Calculated properties

CuS3O9 (Cc) by hybrid DFT (HSE06) -> optical dielectric constant 2.59, real part of the refractive index 1.61, linear birefringence 0.081, below-bandgap Fresnel reflectance 0.055, electronic polarizability volume 14.7 Å³ per formula unit
Ba2SiSe5 (Cm) by hybrid DFT (HSE06) -> optical dielectric constant 5.41, real part of the refractive index 2.33, linear birefringence 0.098, below-bandgap Fresnel reflectance 0.159, electronic polarizability volume 34.4 Å³ per formula unit